With BEEF-vdW on rescaled rev-vdW-DF2 geometries, we obtain for a single Zr_Al defect in the first atomic layer of NiAl(110) (Al/Ni termination) (remark: the same calculation in rev-vdW-DF2 missed its lab check on pure metals) a substitution energy (Zr taken from solid Zr, Al returned to solid Al) of 0.28 eV and a segregation energy (from the like site 4.2 Å deep, negative if this site is favored) of -0.79 eV.